SiOCH, modeled as methylated amorphous SiO2 with 2.8 Si-CH3 and 1.4 OH per nm², reaction C8H18O3P* + H* → OctPO3H2 at a full inhibitor layer of octylphosphonic acid (bound by OctPO3H2 + OH* → PC8H18O3* + H2O; 0.7 per nm²), in-plane cell area 1.45 nm² by ωB97M-V//r2SCAN+rVV10 (remark: r2SCAN+rVV10 missed its lab check on layers' densities and losses; crowded by its periodic images; one patch of a glass that a learned potential made; the products lie above the transition state; the saddle may be that of another motion; the slab may have a lower form) → activation energy barrier 0.94 eV
Si(110), with one H on each top Si atom, etch step (*Si)(*SiH)2SiH + CF2(g) → (*Si)(*SiH)SiH-CF2-*SiH (CF2 inserting into the Si-Si chain bond), 1.25 nm² cell by rev-vdW-DF2//r2SCAN+rVV10 (remark: r2SCAN+rVV10 missed its lab check on barriers) → activation energy from the adsorbed state 0.30 eV, ETS (relative to separated reactants) 0.15 eV, backward barrier 1.63 eV, overall activation barrier ΔE‡ (largest uphill difference between any state and a subsequent one) 0.30 eV
clean 2×1-reconstructed Si(001) with two top layers of Ge, reaction AsH3(g) → AsH2* + H* (dissociative adsorption) at the two atoms of one dimer (bare Ge and bare Ge), in-plane supercell area 2.36 nm² by HSE06-D3(BJ)//r2SCAN+rVV10 (remark: r2SCAN+rVV10 missed its lab check on barriers) → activation energy from the adsorbed state 0.91 eV, TS energy vs. separated reactants -0.10 eV, reverse activation barrier Ea(rev) 1.73 eV
Mo (110), bare, reaction C6H6N* + H2 → aniline + H* at a full inhibitor layer of aniline (bound by aniline → C6H6N* + ½ H2; 2.6 per nm²), in-plane cell area 1.54 nm² by r2SCAN+rVV10 (remark: this method missed its lab check on layers' densities and losses; a higher saddle may lie on the way) → activation barrier from the adsorbed state 1.18 eV, apparent activation energy relative to the separated reactants 1.12 eV
clean silicon (001) 2×1 surface under an equibiaxial in-plane strain of −3.0%, reaction Bi (second layer) + Si (top layer) → Bi (top layer) + Si (second layer) (direct exchange between the top two layers; the two bonded atoms swap places directly, with no adatom or vacancy to help), in-plane supercell area 2.22 nm² by HSE06-D3(BJ)//r2SCAN+rVV10 (remark: not checked against measurements; its electronic state is in doubt) → activation barrier from an intermediate 0.64 eV, reverse activation barrier Ea(rev) 2.04 eV
H-passivated GaN(0001) (2×2) surface with N adatoms, reaction GaCl3(g) + H* → GaCl2* + HCl(g) (exchange with a surface group; the molecule's Cl atom bonds to the surface group's H atom, and the rest of the molecule stays on the surface) at a surface N adatom, in-plane supercell area 1.05 nm² by rev-vdW-DF2//r2SCAN+rVV10 (remark: not checked against measurements; the saddle may be that of another motion) → activation energy from the adsorbed state 2.96 eV, TS energy vs. separated reactants 0.12 eV, barrier for the back reaction of the adsorbed products 0.01 eV, ΔE‡_overall, largest rise from any state to a subsequent one, desorption step included 3.35 eV
vitreous MgSiO3, reaction Si-O + H2O → Si-OH + H-O of one molecule with one Si-O bond, one typical bond, r(Si–O) = 1.62 Å, CN(attacked Si) = 4 O, CN(leaving O) = 1 Si + 2 Mg, θ at O = 98°, 130° relative to the bond by PBE0-D3(BJ) on r2SCAN+rVV10 geometries (remark: barely checked against measurements; a learned potential made the glass; other bonds change too; probably about 0.2 eV too low, to judge by coupled cluster on molecules; the search is unsure in glasses with a metal; includes the molecule's move from another atom, where it may react more easily; the attacked bond doesn't fully break) → activation barrier ΔE‡ referenced to the molecule's most stable precursor state at the bond 2.75 eV
clean Si(001)-2×1, reaction Ga (adatom) + Si (top layer) → Ga (top layer) + Si (adatom) (an adatom's exchange into the top layer), 2.36 nm² cell by r2SCAN+rVV10 (remark: not checked against measurements; a bare dimer is flat rather than buckled in some state) → reaction barrier 1.35 eV, reverse activation barrier Ea(rev) 0.78 eV
a-Al2O3 slab with 7.2 surface OH per nm², reaction Ru(C6H6)(chd) → Ru(C6H6)* + chd (with further changes of bonds; Ru(C6H6)(chd) = (benzene)(1,3-cyclohexadiene)ruthenium), in-plane cell area 1.11 nm² by HSE06-D3(BJ)//r2SCAN+rVV10 (remark: r2SCAN+rVV10 missed its lab check on barriers; a lower path may exist; crowded by its periodic images; includes a surface proton's move; one patch of a glass that a learned potential made; other bonds change too; the slab has a lower form) → activation barrier from the adsorbed state 2.40 eV
bare Ru(0001) facet, reaction F* + H* → HF (ligand's removal by adsorbed hydrogen; following HF → F* + H*), in-plane supercell area 1.01 nm² by rev-vdW-DF2//r2SCAN+rVV10 (remark: not checked against measurements) → reaction barrier 1.14 eV, barrier for the back reaction of the adsorbed products 0.36 eV
a-Ta2O5 slab with 4.7 surface OH per nm², reaction O-H* + RuCpEt(CO)2 → O-RuEt(CO)2* + CpH (RuCpEt(CO)2 = dicarbonyl(cyclopentadienyl)(ethyl)ruthenium), in-plane cell area 1.27 nm² by optB88-vdW//r2SCAN+rVV10 (remark: r2SCAN+rVV10 missed its lab check on barriers; one patch of a glass that a learned potential made; the slab has a lower form) → activation barrier from the adsorbed state 1.45 eV, apparent activation energy relative to the separated reactants 0.14 eV
hydroxylated m-ZrO2(-111) with 4.5 bridging OH/nm², reaction O-H* + Hf(OtBu)4 → O-Hf(OtBu)3* + tBuOH (Hf(OtBu)4 = tetrakis(tert-butoxo)hafnium), in-plane cell area 1.33 nm² by ωB97M-V//r2SCAN+rVV10 (remark: r2SCAN+rVV10 missed its lab check on barriers; includes a rearrangement of the surface) → activation barrier from the adsorbed state 0.65 eV
wurtzite CoO(0001) with 5.7 bridging OH per nm² (a model of cobalt's native oxide), reaction OH* + H2 → H* + H2O, 1.40 nm² cell by r2SCAN+rVV10 (remark: this method missed its lab check on barriers) → activation barrier from the adsorbed state 0.31 eV, apparent activation energy relative to the separated reactants 0.20 eV
amorphous InGaZnO4 with an areal OH density of 6.9 groups/nm², reaction O-Si(OEt)3* + H2O → O-Si(OH)(OEt)2* + EtOH (co-reactant's ligand exchange; following O-H* + Si(OEt)4 → O-Si(OEt)3* + EtOH; the grafted Si is bonded to one O of the surface), in-plane supercell area 1.16 nm² by r2SCAN+rVV10 (remark: this method missed its lab check on barriers; one patch of a glass that a learned potential made; the barrier may be largely the molecule's release from another site) → activation energy from the adsorbed state 1.38 eV, TS energy vs. separated reactants 0.36 eV, barrier for the back reaction of the adsorbed products 0.92 eV
rutile-type TiO2(110) fluorinated to 5.2 terminal F and 5.2 bridging F per square nanometer, etch step *TiF2 + HCl(g) → *TiF2-Cl + H (on 1 O) (HCl splitting its H-Cl bond), starting coordination of one Ti at the site: 4 O at 1.86, 1.90, 1.90, 2.02 Å + 2 F at 1.97, 1.97 Å, A_cell = 1.15 nm² by r2SCAN+rVV10 (remark: not checked against measurements; a lower path may exist; a surface atom is also pulled from its site; sensitive to the slab's thickness; the surface is metastable, as it has a lower form) → activation energy from the adsorbed state 1.35 eV, ETS relative to the separated reactants 1.13 eV, barrier height for the reverse reaction 0.38 eV, Ea,overall (largest rise from any state to a later one) 1.35 eV
clean C54-TiSi2(001), reaction Ru(dmbd)(CO)3 → C9H9O3Ru* + H* (by C-H scission; Ru(dmbd)(CO)3 = tricarbonyl(2,3-dimethylbutadiene)ruthenium), in-plane cell area 1.57 nm² by r2SCAN+rVV10 (remark: this method missed its lab check on barriers; other bonds change too; the slab has a lower form) → activation barrier from the adsorbed state 1.17 eV, apparent activation energy relative to the separated reactants -2.01 eV
β-Si3N4(0001) with 6.0 NH2 and 6.0 NH per nm², etch step (*N)2(*NH)Si(OH) + HF(g) → (*N)2SiF(OH)···*NH2 (HF adding across the Si-N back bond (to *NH)), 1.50 nm² cell by HSE06-D3(BJ)//r2SCAN+rVV10 with a ωB97M-V cluster correction (remark: r2SCAN+rVV10 missed its lab check on barriers; a higher saddle may lie on the way) → activation energy from the adsorbed state 1.35 eV, ETS (relative to separated reactants) 0.70 eV, backward barrier 0.23 eV
aminated monoclinic HfO2(001), with 3.8 bridging NH2 and 3.8 bridging OH per nm², reaction NH2* + BuSH → SBu* + NH3 (BuSH = butanethiol), 1.06 nm² cell by r2SCAN+rVV10 (remark: this method missed its lab check on barriers; the slab has a lower form) → activation barrier from the adsorbed state 0.46 eV, apparent activation energy relative to the separated reactants -0.39 eV
Ge(100)-(2×1), with one H on each dimer atom, etch step (*Ge)2(*GeH)GeH + HF(g) → (*Ge)2GeHF + *GeH2 (HF breaking the Ge-Ge dimer bond), 1.28 nm² cell by HSE06-D3(BJ)//r2SCAN+rVV10 (remark: r2SCAN+rVV10 missed its lab check on barriers) → activation energy from the adsorbed state 1.45 eV, ETS (relative to separated reactants) 1.30 eV, backward barrier 1.53 eV
H-covered (0001) surface of AlN, reaction GeH4(g) + H* → GeH3* + H2(g) (exchange with a surface group; the molecule's H atom bonds to the surface group's H atom, and the rest of the molecule stays on the surface) at a surface Al atom, 0.75 ML H coverage, 1.00 nm² surface cell by r2SCAN+rVV10 (remark: not checked against measurements) → activation energy from the adsorbed state 0.95 eV, TS energy vs. separated reactants -0.01 eV, barrier for the back reaction of the adsorbed products 1.17 eV
Au(111) at a terrace loading of 0.9 F/nm², etch step *Au + *F → AuF(g) (the Au is an adatom, and takes F from the terrace), 1.16 nm² slab cell by RPBE//r2SCAN+rVV10 (remark: not checked against measurements; a higher saddle may lie on the way) → activation energy Ea 0.00 eV, ETS − E_products(ads) 0.17 eV, max_(i<j) (Ej − Ei) along the reaction path, including desorption 1.33 eV